Computed values

PET-OMat-S (machine-learned potential) predicts that Li₂GeMoO₆ (space group #148) has a lowest zone-center optical phonon frequency (negative if imaginary) of 80.53 cm-1.

Tersoff (force field) predicts that Ge₃Si₇ (space group #8) (uniaxial strain ∥ [010]: -2.4%, transverse dimensions constant) has a strain energy per atom of 6.614 meV/atom and a uniaxial stress (tension positive) of -4.273 GPa.

revPBE gives yttrium tantalum oxide (YTaO₄) (space group #4) ((001) in-plane biaxial strain of +1%) a harmonic average of the effective mass of holes over crystal directions of 2.027 m0.

mBJ gives Si₂N₂O (space group #36) a calculated minimum direct band gap of 6.528 eV.

DFT (PBEsol) predicts that YInGaN3 (space group C2/m) (at 12 GPa) has an atomic volume of 11.6 Å^3/atom.

MACE-MPA-0 (machine-learned potential) gives HfZr3S8 (space group P-43m) an atomic volume of 20.8 Å^3/atom.

PET-OMat-S (machine-learned potential) gives Na6CSe (space group R-3m) an elastic constant C44 of 4.47 GPa.

DFT (PBE) gives rock-salt EuO (uniaxially strained by -0.5% along [111]) (remark: doubtful) a density of states within about 0.2 eV of the Fermi energy of 0.723 states/eV per atom and a spin polarisation of the electronic states near the Fermi level of 83.58 %.

DFT (PBEsol) predicts that the Pd-Au-Sn compound PdAuSn₈ (space group #21) has an atomic volume of 24.2 Å^3/atom.

DFT (PBE) gives α-GeTe (space group R3m) (+1.6% biaxial strain in the (0001) plane) a lowest zone-center optical phonon frequency (negative if imaginary) of 73.47 cm-1.

HSE06 hybrid DFT gives hafnium titanium oxide (HfTiO₄) (space group #18) a calculated bandgap of 4.30 eV. When HfTiO4 (orthorhombic, Pbcn) is measured, the optical gap is 3.42 eV (film, as deposited, indirect allowed transition, XPS Hf:Ti 0.48:0.52, optical absorption).

SevenNet-0 (machine-learned potential) gives zirconium hafnium oxide (Zr₃HfO₈) (space group #38) (uniaxially strained by -3% along [100]) an atomic volume of 11.5 Å^3/atom.

PET-MAD-S 1.6 (machine-learned potential) gives Ba2SrTi3O9 (space group Pm) (+0.8% biaxial strain in the (001) plane) a strain energy per atom of 1.020 meV/atom and an average of the two in-plane principal stresses (tension taken as positive) of 1.583 GPa.

DFT (PBE) gives Ta₂NbCN₂ (space group #6) ((100) in-plane biaxial strain of +3%) a density of states within about 0.2 eV of the Fermi energy of 0.254 states/eV per atom, a strain energy per atom of 35.65 meV/atom and an average of the two in-plane principal stresses (tension taken as positive) of 15.39 GPa.

PET-OMat-S (machine-learned potential) predicts that indium yttrium aluminum nitride (In₂YAlN₄) (space group #6) has a G_VRH of 51.22 GPa and a modulus of elasticity (Hill average) of 135.3 GPa.

rev-vdW-DF2 predicts that Mn2PBr (space group R3m) (at 3 GPa) (remark: doubtful) has a density of states within about 0.2 eV of the Fermi energy of 0.549 states/eV per atom and a spin polarisation of the electronic states near the Fermi level of -18.02 %.

HSE03 gives Sc2InN3 (space group P-3m1) (-1.2% biaxial strain in the (0001) plane) a calculated minimum direct band gap of 3.028 eV.

DFT (PBEsol) predicts that GeSi₃O₈ (space group #47) has a length of lattice vector a of 2.734 Å, a cell length b of 6.004 Å, a cell parameter along the c axis of 6.033 Å, a density ρ of 4.778 g/cm3, a mean nearest-neighbour (NN) spacing of 1.787 Å and a minimum distance from Ge to its nearest neighbors of 1.837 Å.

AM05 gives platinum palladium nickel germanide (PtPd₂NiGe₄) (space group #6) ((001) in-plane biaxial strain of -3%) a density of states within about 0.2 eV of the Fermi energy of 0.338 states/eV per atom, a strain energy per atom of 18.20 meV/atom and an average of the two in-plane principal stresses (tension taken as positive) of -6.352 GPa.

DFT (PBE) predicts that AgGeF₆ (space group #2) has a density of states within about 0.2 eV of the Fermi energy of 0.623 states/eV per atom.

MACE-MPA-0 (machine-learned potential) predicts that silver tantalum niobium oxide (Ag₂TaNbO₆) (space group #146) has a bulk modulus B of 123 GPa.

PBE+U predicts that lithium iron tungsten oxide (LiFeWO₄) (space group #95) has a max. atomic spin moment m_s of 3.700 μB.

r2SCAN+D3(BJ) gives Ga₂B₂N₃P (space group #25) (P = 8 GPa) a density of states within about 0.2 eV of the Fermi energy of 0.159 states/eV per atom.

DFT (PBEsol) predicts that Mg5ZnO6 (space group Cmmm) has a calculated bandgap of 2.73 eV.